## rhombohedral perovskite lanthanum aluminate, vacancy–H complex (Va_O–H_i)
HSE06 results
remark: the atom fills the vacancy
binding energy (positive if they attract) (v_O(0) + H_i(+1) → v_O–H_i(+1)): 3.70 eV

## β-gallium oxide (#12), Ge–vacancy complex (Ge_Ga–Va_O)
PBE0 results
binding energy (positive if they attract) (Ge_Ga(+1) + v_O(0) → Ge_Ga–v_O(+1)): 0.42 eV

## theta-alumina (#12), vacancy–vacancy complex (Va_O–Va_O)
PBE0 results
binding energy (positive if they attract) (v_O(0) + v_O(+2) → v_O–v_O(+2)): 0.32 eV
binding energy (positive if they attract) (v_O(0) + v_O(0) → v_O–v_O(0)): 0.09 eV
binding energy (positive if they attract) (v_O(-1) + v_O(0) → v_O–v_O(-1)): 0.23 eV

## monoclinic hafnium oxide, Ba–C complex (Ba_Hf–C_O)
PBE0 results
remark: the host may rearrange around Ba_Hf–C_O(+6); Ba_Hf–C_O(+6) may not be converged; the host may rearrange around Ba_Hf(0); the host may rearrange around C_O(+6); C_O(+6) may not be converged
binding energy (positive if they attract) (Ba_Hf(0) + C_O(+6) → Ba_Hf–C_O(+6)): 1.91 eV

## quartz (silica) (#154), N–vacancy complex (N_O–Va_O)
HSE06 results
remark: N_O–v_O(+1) is lower with its parts further apart
binding energy (positive if they attract) (N_O(0) + v_O(+1) → N_O–v_O(+1)): 2.30 eV

## zircon (ZrSiO4), La–La complex (La_Zr–La_Zr)
HSE06 results
binding energy (positive if they attract) (between neutral defects): 0.41 eV

## carbon (#227), As–As complex (As_C–As_C)
HSE06 results
binding energy (positive if they attract) (As_C(0) + As_C(+1) → As_C–As_C(+1)): -1.60 eV

## monoclinic zirconia, Ca–N complex (Ca_Zr–N_O)
HSE06 results
remark: Ca_Zr–N_O(+5) may not be converged; the host may rearrange around Ca_Zr(0)
binding energy (positive if they attract) (Fermi level at the host's own trapped hole's level): 1.13 eV